DFT results

formula  space group  system  observed  method  result
MoON  P-6m2  start: PBEsol  -  G₀W₀@PBEsol  lifetime of electrons at 2 eV by G0W0 from PBEsol 5.0 fs; inelastic mean free path of electrons at 2 eV by G0W0 from PBEsol 2.4 nm; lifetime of holes at 2 eV by G0W0 from PBEsol 9.7 fs; inelastic mean free path of holes at 2 eV by G0W0 from PBEsol 4.6 nm; inelastic mean free path of electrons at 5 eV by G0W0 from PBEsol 1.1 nm
Ba3Lu2In2O9  R3  -  -  r²SCAN  density 7.49 g/cm³; energy above competing phases -4 meV/atom; cohesive energy 5.70 eV/atom
Ca1 Nb2 O6  P-31m  -  Ca1 Nb2 O6 (fersmite, Pbcn): density 4.79 g/cm³ (natural mineral, about 6 wt% rare-earth oxides and 2 wt% TiO2)  r²SCAN  density 4.48 g/cm³; cohesive energy 6.62 eV/atom
ordered Mg<sub>0.5</sub>Cd<sub>0.5</sub>SiAs<sub>2</sub>  I-4  -  -  r²SCAN  formation energy -0.31 eV per atom
In3GeO6  Ia-3  -  -  r2SCAN+rVV10  width of the clear window above the lowest plasmon 2.97 eV; width of the hyperbolic range of photon energy 0.00 eV; chroma C* 20; lightness L* 16; redness a* 8; yellowness b* -18
H4 Li1 Pd2  Cmcm  -  -  r²SCAN  bulk modulus 86 GPa
Au1 Cu1 Sc1  Cmcm  -  -  BEEF-vdW  magnetic moment 0.00 μB per atom
Cd1 In1 P1 S1  Pmn2<sub>1</sub>  -  -  HSE06  calculated least direct gap 1.59 eV
Ge1 N2 Zn1  I-42d  -  -  r²SCAN  density 6.09 g/cm³; energy above competing phases 6 meV/atom; cohesive energy 4.06 eV/atom
K2 P2 Pd1  Cmcm  wavelength: 630, thickness: 500, diameter: 5, bias: 0, gap: HSE06, bands: semilocal  -  HSE06, with r2SCAN's spin-orbit correction  calculated band gap in the photodiode 1.77 eV
H1 O1 Ti2  R-3m  -  -  a learned potential, quasi-harmonic to first order, on a structure that the potential relaxed and DFT didn't  mean linear thermal expansion at 300 K by a learned potential 8.9 10⁻⁶/K; mean linear thermal expansion from 300 to 1000 K by a learned potential 11.9 10⁻⁶/K; mean Grüneisen parameter at 300 K by a learned potential 1.68; thermal pressure coefficient at 300 K by a learned potential 5.04 MPa/K; thermal expansion along a at 300 K by a learned potential 11.3 10⁻⁶/K; thermal expansion along b at 300 K by a learned potential 11.3 10⁻⁶/K
Ba1 Bi1 Mg1 Sn1  I4/mmm  -  -  r2SCAN+rVV10  formation energy -0.66 eV per atom
Re2BeB2  P4/mbm  -  -  r2SCAN, from the Fermi surface  mean plasma frequency 3.25 eV
F5 Hg2 Te1  Cm  -  -  r²SCAN  least plasma energy over polarisations 0.24 eV; ratio of the second-greatest to the greatest of the three principal plasma energies 0.05; share of sunlight that a flat surface absorbs 64 %; transmittance of daylight through a film 10 nm thick 98 %; plasmonic quality −ε1/ε2 at 633 nm 0.00; reflectance at 633 nm 38 %
Nb1 O6 Pb1 Tl1 Zr1  R3m  -  -  r²SCAN  shear modulus 51 GPa; Young's modulus 135 GPa
As2 Ga2 Ge2 Sr1  R-3m  -  -  HSE06  calculated band gap 0.35 eV
Ga2AlAs3  I-4m2  -  -  r2SCAN with the gap of HSE06, with independent particles  highest principal refractive index at 1550 nm 3.17
Cs4Re2O9  P4/n  -  -  r2SCAN0  calculated least direct gap 4.28 eV; density 4.13 g/cm³; energy above competing phases 45 meV/atom
Ag2 Au5 Pd5  P-4m2  compare: elements  -  RPBE  volume in RPBE 17.27 Å³ per atom; formation energy in RPBE -0.102 eV per atom
C6 Ti1 V5  C2/m  -  -  r2SCAN with the coupling to phonons  Sommerfeld coefficient γ in r2SCAN 27.52 mJ/(mol K²)
In4Bi3  I-43d  -  -  r²SCAN  density 8.67 g/cm³; energy above competing phases 97 meV/atom; cohesive energy 2.33 eV/atom; states at Fermi level 0.57 per eV per atom
Bi3 O12 Y5  Im-3m  -  -  r²SCAN  volume 15.8 Å³ per atom
Mg1 N2 Sr1 Zn1  P-3m1  -  -  HSE06  calculated band gap 2.00 eV
In4 Ru2 Sn1 Zn1  P4<sub>2</sub>/m  temperature: 600, bands: hse06, carriers: holes, doping: 19  -  perturbation theory (r2SCAN)  electronic permittivity, as AMSET was given it 22.4